Computed values

| compound | space group | system | theory | remark | result | measured |
|---|---|---|---|---|---|---|
| Na3As-type lithium phosphide | - | Cd-for-Li substitution (CdLi) (9-fold site), +2% biaxial strain in the (0001) plane, 1/54 doping | r²SCAN | doubtful | cell spin magnetic moment 0.250 μ_B; largest single-site spin moment (m_max) 0.017 μ_B | - |
| ordered W0.5Mo0.5O3 | Pm | - | rev-vdW-DF2 | doubtful: it includes the strain energy of another functional's geometry | formation energy -2.1 eV per atom | - |
| beta-mercuric sulfide | F-43m | - | DFT-LDA | - | B0 65 GPa | HgS (phase not stated): bulk modulus = 68.6 GPa |
| BaCuO3Sr | Imm2 | (010) surface, 8.0 Å thin film | DFT-LDA | - | average nearest-neighbor distance ⟨dNN⟩ 2.083 Å; slab thickness between the outermost nuclei 6.321 Å; shortest interatomic distance d_min 1.852 Å | - |
| ordered Hg0.2Zn0.8Te | I-4 | - | GGA-PBEsol | - | a-axis lattice constant 9.721 Å; unit-cell parameter c 6.161 Å | - |
| SbScTe3 | P2/m | two-dimensional (2D) nanosheet, layer count 3 | r2SCAN+D3(BJ)-ATM | - | electron band mass 0.28 m₀ | - |
| HfZrSe4 | C2/m | - | DFT-LDA | doubtful: it includes the strain energy of another functional's geometry | formation energy -1.3 eV per atom | - |
| In2SeS | R3m | sheet, 2 layers | PBE+D3(BJ) | - | average nearest-neighbor distance ⟨dNN⟩ 2.599 Å; distance between the outermost atomic planes 13.48 Å; avg. interlayer spacing 8.206 Å | - |